pristine (010) surface of β-Ga2O3, ordered monolayer of C6H6O (R-OH → RO* + H*, R = phenyl, H* on a surface anion), 2.91 molecules/nm², 2 per cell / rev-vdW-DF2 (remark: this kind of calculation missed its lab check) / monolayer thickness (from the uncoated surface's top atom to the molecules', not counting H) 3.9 Å
Au (Fm-3m), Co on Au's site / optB86b-vdW on r²SCAN geometries (remark: not checked against measurements) / solution energy (against bulk Co) 0.89 eV
wurtzite ZnO (P63mc), Ag on Zn's site next to interstitial H, charge +1, spin 1/2, about Cs symmetry, nucleus: O with 3 Zn at 1.94 to 2.01 Å and 1 Ag at 2.02 Å, 2.02 Å from the atom with the most spin, mean of 2 alike / PBEsol on HSE06 geometries (remark: sensitive to the k-mesh) / isotropic ¹⁷O hyperfine coupling a -7.27 MHz / axial ¹⁷O hyperfine coupling b (A∥ = a + 2b) -19.1 MHz / quadrupole coupling eQVzz/h of ¹⁷O -2.13 MHz / net spin on the atom (in its Voronoi cell) 0.120 electrons
gas-phase dissociation MoO2Cl2(thf)⁻ (in loosely held pieces) → MoO2Cl(thf) + Cl⁻, thf: tetrahydrofuran / ωB97M-V//ωB97X-D3(BJ) (remark: not checked against measurements) / dissociation energy at 0 K 2.21 eV
amorphous In-Ga oxide (In:Ga = 1:2), O atom (of a hydroxyl; neighbours Ga at 1.91 Å (which has 4 O), Ga at 2.27 Å (6 O), In at 2.59 Å (6 O); H at 0.994 Å; 0.99 Å from the defect) at an O vacancy holding two H (charge +2; as one H on metal and a hydroxyl; the missing O was bonded to 2 In and 1 Ga; nearest metals Ga at 1.9 Å, In at 2.3 Å, In at 2.4 Å, In at 3.4 Å and Ga at 3.5 Å) / LAK ΔSCF on r²SCAN geometries (remark: a learned potential made the glass; includes a lasting rearrangement of the glass; without the cell's charged background, about 0.2 eV higher per unit of positive charge) / core-level O 1s binding-energy shift (relative to its element's mean in the defect-free film) 1.23 eV
Si (elemental silicon) (No. 227), Mo_i at the undissociated 60° dislocation core, Burgers vector 1/2⟨110⟩, line along ⟨110⟩, glide plane (111), core structure: glide set, with a 5/7 ring and its core atoms paired along the line, one defect per 15.4 Å of line / r²SCAN (remark: this method missed its lab check; the clean dislocation would itself be charged) / binding energy to the dislocation (positive if they attract, charge 0) 0.39 eV
SiCl3 adsorbed on silicon-terminated Mo3Si(110) after deposition of 5.9 at./nm² of silicon, cell cross-section 1.35 nm^2 / rev-vdW-DF2 (remark: this method missed its lab check on clean surfaces) / formation energy (against HCl(g), SiH4(g) and H2(g)) -2.99 eV / change in adsorption energy from the clean surface (positive if weaker) 0.74 eV
an extra La atom in amorphous SiO2 of ordinary density, built by bond switching, charge 0, mean over cells' lowest sites / r²SCAN (remark: this method missed its lab check; the glass is a bond-switching model) / distance from La to its nearest atom 2.17 Å
diamond (carbon), cadmium on a lattice site, charge 0, spin 1, about C3v symmetry, nucleus: C with 4 C at 1.52 to 1.55 Å, 2.29 Å from the atom with the most spin, mean of 6 alike / r²SCAN on HSE06 geometries / net spin on the atom (in its Voronoi cell) 0.036 electrons
In2O3 with an amorphous structure, O atom (bonded to 4 In; 3.46 Å from the defect) at interstitial H (charge -1; as a hydroxyl; nearest metals In at 2.6 Å, In at 2.7 Å, In at 2.8 Å, In at 3.5 Å and In at 3.6 Å) / HSE06 on r²SCAN geometries (remark: such values missed their lab check; a learned potential made the glass; the structure isn't a minimum in HSE06; it may ionize in a larger cell; metals trap two of the electrons, and in HSE06 such forms are almost never as stable as charge +1; includes a lasting rearrangement of the glass) / quadrupole coupling C_Q of ¹⁷O 1.29 MHz
amorphous In-Zn-O with In:Zn = 1:2, O atom (bonded to 1 In and 2 Zn; 2.94 Å from the defect) at interstitial H (charge +1; as a hydroxyl; nearest metals Zn at 2.2 Å, In at 2.5 Å, In at 2.7 Å, Zn at 2.8 Å and Zn at 2.9 Å) / HSE06 on r²SCAN geometries (remark: such values missed their lab check; a learned potential made the glass) / quadrupole coupling C_Q of ¹⁷O 4.13 MHz
gas-phase reaction Al(SiCl3)Cl2 → AlCl2 + SiCl3 / a collision-limit estimate on r²SCAN-D4//PBE0-D3(BJ) (remark: not checked against measurements) / log10 of an upper bound on the high-pressure rate constant in s⁻¹ (200 °C) -10.2 / log10 of an upper bound on the high-pressure rate constant in s⁻¹ (300 °C) -5.1 / log10 of an upper bound on the high-pressure rate constant in s⁻¹ (400 °C) -1.5
amorphous In-Ga-Zn oxide (In:Ga:Zn = 2:1:2), O atom (bonded to 2 In and 2 Zn; 3.66 Å from the defect) at interstitial H (charge -1; as a hydroxyl; nearest metals Zn at 2.4 Å, Zn at 2.5 Å, In at 2.7 Å, In at 2.9 Å and In at 3.0 Å) / r²SCAN (remark: not checked against measurements; a learned potential made the glass; it may ionize in a larger cell; metals trap two of the electrons, and in HSE06 such forms are almost never as stable as charge +1; includes a lasting rearrangement of the glass; without the cell's charged background, about 0.2 eV higher per unit of positive charge; with the core hole its sign may differ) / initial-state O 1s binding-energy shift (relative to its element's mean in the defect-free film) 0.34 eV / initial-state O 1s binding-energy shift (relative to the same atom without the defect) 0.00 eV
amorphous Ga-Zn-O with Ga:Zn = 1:1, O atom (bonded to 1 Ga and 3 Zn; 3.28 Å from the defect) at an O vacancy holding one H (charge +1; as H on metal; the missing O was bonded to 1 Ga and 2 Zn; nearest metals Zn at 1.7 Å, Zn at 2.0 Å, Ga at 2.9 Å, Ga at 3.0 Å and Ga at 3.4 Å) / r²SCAN (remark: not checked against measurements; a learned potential made the glass; without the cell's charged background, about 0.2 eV higher per unit of positive charge; with the core hole its sign may differ) / initial-state O 1s binding-energy shift (relative to its element's mean in the defect-free film) 0.09 eV / initial-state O 1s binding-energy shift (relative to the same atom without the defect) 0.14 eV
interstitial C near the interface of SiO2 on 4H-SiC(1-100), 0.6 Å into the amorphous SiO2 from interface 2, bonded to 1 C + 1 O at charge +2, bonded to 1 C + 2 Si at charge -2 / HSE06 (remark: one site in one model; this method missed its lab check) / isotropic C-13 hyperfine coupling of the atom with the most spin (charge state +1) 452.4 MHz
intermediate of the gas-phase oxidative addition Cu(hfac) + SiH2Cl2 → Cu(SiH2Cl)(hfac)Cl, singlet, with both the old and the new bonds; hfac: hexafluoroacetylacetonate / ωB97M-V//ωB97X-D3(BJ) (remark: not checked against measurements) / enthalpy at 298 K relative to the separated reactants -67.6 kJ/mol
α-cristobalite SiO2(101) with 4.9 F per nm², after adding 0.6 HF per nm², recoil ejection of H from the surface, outermost H atom with 1 H-O bond to the surface, 6.58 eV recoil along the outward surface normal, 1.63 nm² cell, 0 K, single trajectory / r²SCAN molecular dynamics / rise of the H (at 1.6 fs) 0.53 Å / rise of the H (at 3.65 fs) 1.04 Å / rise of the H (at 6.97 fs) 1.55 Å / rise of the H (at 11.71 fs) 2.03 Å / rise of the H (at 17.71 fs) 2.51 Å
amorphous In-Zn-O with In:Zn = 1:5, Zn atom (bonded to 4 O; 3.90 Å from the defect) at interstitial H (charge -1; as H on metal; nearest metals Zn at 1.7 Å, Zn at 1.7 Å, Zn at 2.9 Å, Zn at 3.1 Å and Zn at 3.2 Å) / r²SCAN (remark: such values missed their lab check; a learned potential made the glass; usually not the lowest form at this charge) / quadrupole coupling C_Q of ⁶⁷Zn -25.8 MHz / field-gradient asymmetry η 0.80
bare Rh(111), ordered monolayer of the alkyne C10H18 (R-C≡CH → RCC* + ½ H2, R = octyl), 4.02 molecules per nm², 1 per cell / r²SCAN+rVV10 on rev-vdW-DF2 geometries (remark: not checked against measurements) / reaction energy per molecule (from the uncoated surface and the gas, negative if favourable) -2.92 eV / work function of the uncoated surface 5.24 eV
amorphous In-Ga-Zn-O (In:Ga:Zn = 5:1:6), O atom (bonded to 4 In; 3.43 Å from the defect) at interstitial H (charge -1; as a hydroxyl; nearest metals In at 2.7 Å, Zn at 2.7 Å, Ga at 2.8 Å, Zn at 2.8 Å and Zn at 3.3 Å) / r²SCAN (remark: not checked against measurements; a learned potential made the glass; it may ionize in a larger cell; metals trap two of the electrons, and in HSE06 such forms are almost never as stable as charge +1; without the cell's charged background, about 0.2 eV higher per unit of positive charge; with the core hole its sign may differ) / initial-state O 1s binding-energy shift (relative to its element's mean in the defect-free film) -0.23 eV / initial-state O 1s binding-energy shift (relative to the same atom without the defect) -0.02 eV
Ge(111) with a single hydrogen atom chemisorbed on each first-layer germanium atom, etch step (*Ge)SiH2Cl + HCl(g) → *GeH + SiH2Cl2(g) (HCl breaking the last Si-Ge back bond), supercell cross-section 1.25 nm² / transition-state theory on RPBE//r²SCAN+rVV10 (remark: r2SCAN+rVV10 missed its lab check on barriers) / log10 of the rate of crossing the barrier in s⁻¹ (from the gas at 1 Torr, per free site, 25 °C) -24.8 / log10 of the rate of crossing the barrier in s⁻¹ (from the gas at 1 Torr, per free site, 250 °C) -13.1 / log10 of the rate of crossing the barrier in s⁻¹ (from the gas at 1 Torr, per free site, 600 °C) -6.7
amorphous Ga-Zn-O with Ga:Zn = 1:5, O atom (bonded to 4 Zn; 2.67 Å from the defect) at an O vacancy (charge +2; the missing O was bonded to 4 Zn; nearest metals Zn at 2.1 Å, Zn at 2.4 Å, Zn at 2.5 Å, Zn at 2.5 Å and Zn at 3.0 Å) / HSE06 on r²SCAN geometries (remark: such values missed their lab check; a learned potential made the glass) / quadrupole coupling C_Q of ¹⁷O -2.72 MHz
Cl abstraction from adsorbed Al(N(CH3)2)2Cl, yielding Al(N(CH3)2)2* + Cl*, on the Al/Cu-terminated (001) face of η2-CuAl (axes b < c < a) / rev-vdW-DF2 (remark: this method puts whole depositions too far uphill) / reaction energy (each species adsorbed separately) 0.16 eV
amorphous In-Ga oxide (In:Ga = 1:5), O atom (bonded to 1 In and 2 Ga; 2.87 Å from the defect) at an O vacancy (charge +2; the missing O was bonded to 1 In and 2 Ga; nearest metals Ga at 2.1 Å, In at 2.3 Å, Ga at 3.1 Å, Ga at 3.5 Å and In at 3.6 Å) / r²SCAN (remark: such values missed their lab check; a learned potential made the glass) / quadrupole coupling C_Q of ¹⁷O 4.94 MHz / field-gradient asymmetry η 0.46
additional antimony atom in the amorphous Ta39Al14N47 matrix, largest-void insertion with ionic relaxation, mean of the per-site values / r²SCAN (remark: this method missed its lab check; a learned potential made the glass; other atoms move most in some hops; single hops understate the barrier to diffusion) / barrier of the easiest single hop 2.42 eV / solution energy at the easiest hop's saddle (against bulk Sb) 4.99 eV
Cl-covered Mo(110) (3.6 Cl atoms per nm² on the terrace), etch step *MoCl + *Cl → MoCl2(g) (the Mo is an adatom, and takes Cl from the terrace), 1.12 nm^2 surface supercell / transition-state theory on RPBE//r²SCAN+rVV10 (remark: not checked against measurements; a higher saddle may lie on the way; the products lie above the transition state) / log10 of the rate constant of crossing the barrier in s⁻¹ (25 °C) 8.6 / log10 of the rate constant of crossing the barrier in s⁻¹ (250 °C) 10.5 / log10 of the rate constant of crossing the barrier in s⁻¹ (600 °C) 11.5
reaction Co(tmeda)Cl2* → Co(tmeda)Cl* + Cl* on Co/Si-terminated CoSi(100) precovered with 3.8 I per nm², 1.56 nm² cell, tmeda: tetramethylethylenediamine / rev-vdW-DF2 (remark: this method missed its lab check on clean surfaces' barriers; the search may have missed a lower arrangement of the layer) / activation barrier from the adsorbed reactant 0.38 eV
hexagonal La2O3 (P-3m1), N on O's site, net spin 1 μB at charge 0 and 0 μB at charge -1 / DD-r²SCAN (remark: such values missed their lab check) / emission width at 0 K (electron capture at charge 0) 0.44 eV
amorphous In-Ga-Zn-O (In:Ga:Zn = 1:3:6), Zn atom (neighbours O at 1.97, 1.98, 2.07, 2.23 and 2.29 Å; nearest metal Zn at 2.88 Å; 2.5 Å from the defect) at interstitial H (charge +1; as a hydroxyl; nearest metals Zn at 2.3 Å, Zn at 2.4 Å, Zn at 2.5 Å, Ga at 2.8 Å and Zn at 2.8 Å) / HSE06 ΔSCF on r²SCAN geometries (remark: not checked against measurements; a learned potential made the glass; without the cell's charged background, about 0.2 eV higher per unit of positive charge) / core-level Zn 2p binding-energy shift (relative to its element's mean in the defect-free film) 0.44 eV
reaction SiH4* → SiH3* + H* on Si-terminated NbSi2(10-12) precovered with 3.9 N(CH3)2 per nm², cell cross-section 1.53 nm^2 / RPBE//rev-vdW-DF2 (remark: the layer rearranges into a higher form than its reference, and a lower one may exist; any barrier to entering the layer is left out) / energy of the transition state relative to the gas-phase reactant 0.63 eV
gas-phase DEA pathway of Nb(SiH3)Cl4 with NbCl4⁻ as the ionic fragment and SiH3 as the neutral fragment / CCSD(T)//ωB97X-D3(BJ) (remark: not checked against measurements) / thermochemical threshold energy at 0 K -1.12 eV
vacant O site with 2 N occupying 2 adjacent O sites, near the amorphous SiO2/amorphous InGaZnO4 interface, 6.4 Å deep in a-InGaZnO4, measured from interface 1 / HSE06 (remark: one site in one model) / net spin moment (charge state +3) 1 μB / largest Hirshfeld spin of one atom, on N (charge state +3) 0.64 μB